Compound, Space group, System, Functional, Remark, Substitution energy [eV]
LaPt4Pd, No. 187, "In(Pd), on 1 of 6 sublattice sites", r²SCAN+SOC, doubtful: it includes the strain energy of another functional's geometry, -0.10
LaPdNi3B, No. 191, "Co(Ni), on 1 of 18 sublattice sites", PET-OMat-S (machine-learned potential), -, 0.33